First-principles data

crystal, symmetry, system, method, remark, E_f [eV]
rhombohedral ScKSeTe, R3m, "V_K (q = 0), 28-atom cell, μi = μi(pure element)", GGA-PBEsol, -, 2.15
tetragonal InNb3, P4/mmm, "Nb_In (q = 0), supercell of 32 atoms, under niobium-rich conditions", SOGGA, doubtful: it includes the strain energy of another functional's geometry, 0.51
rhombohedral CuPt3Ca2, R-3m, "Cu_Ca (q = 0), 24-atom cell, μi = μi(pure element)", GGA-PBEsol, -, 2.33
trigonal AlFeF6, P-31c, "V_Al (q = 0), 48-atom cell, μi = μi(pure element)", GGA-PBEsol, -, 12.76